According to PBEsol on HSE06 geometries, the complex formed by a vacancy on the Ga sublattice and a Hf substitutional on Ga in beta-Ga<sub>2</sub>O<sub>3</sub> (#12) (charge -1, spin 1/2, on the Ga site with 4 O at a mean 1.84 Å and the Ga site with 4 O at a mean 1.84 Å, about Cs symmetry, nucleus: Ga with 4 O at 1.83 to 1.86 Å, 3.27 Å from the atom with the most spin, mean of 2 alike) (remark: this charge is never the stable one; the isotropic part lacks core polarization) has an isotropic hf interaction constant a of ⁶⁹Ga of -4.95 MHz and an anisotropic part (A∥ − a<sub>iso</sub>)/2 of the ⁶⁹Ga hyperfine interaction of 0.38 MHz.

At the HSE06 level, the complex formed by a Zn substitutional on Ga and an Al substitutional on Ga in wurtzite GaN (charge 0, spin 1/2, about C1 symmetry, nucleus: Ga with 4 N at 1.93 to 1.96 Å, 1.95 Å from the atom with the most spin, the highest in isotropic coupling's size of 3 such) (remark: the isotropic part lacks core polarization) shows an isotropic hf interaction constant a of ⁶⁹Ga of -89.9 MHz and an anisotropic part (A∥ − a<sub>iso</sub>)/2 of the ⁶⁹Ga hyperfine interaction of 1.50 MHz.